Calculated properties

r²SCAN run on amorphous InGaZnO4 of low density (5.24 g/cm³), O atom (bonded to 2 In and 2 Zn; 3.38 Å from the defect) at an O vacancy (charge 0; the missing O was bonded to 2 In and 1 Zn; nearest metals In at 1.8 Å, Zn at 2.1 Å, In at 2.5 Å, Ga at 3.1 Å and Ga at 3.6 Å) (remark: such values missed their lab check; a learned potential made the glass; the sign means little, as η is near 1) finished: quadrupole coupling C_Q of ¹⁷O = 2.09 MHz, field-gradient asymmetry η = 0.99